rev-vdW-DF2//r2SCAN+rVV10 predicts that XeF2 on Si-CH3-terminated α-cristobalite SiO2(101) (4.9 Si-CH3 per nm²) (coverage 0.61 per nm², reacted: split into XeCH3F (with CH3 from the surface, unbound) and F (on Si), 1 Xe-F bond opened) (remark: not checked against measurements; other products may be lower) has an E_ads for reactive adsorption from the gas phase (negative if exothermic) of -1.97 eV.